Compound, System, Functional, Post-reaction bond distance R(N-Ti) of the newly formed bond [Å]
bare anatase TiO2(101), "reaction Ti(NMe2)3* → Ti(NMe2)2* + NMe2* (further dissociation; following Ti(NMe2)4 → Ti(NMe2)3* + NMe2*; the grafted Ti is bonded to three O of the surface), 1.16 nm² cell", r2SCAN+rVV10, 1.95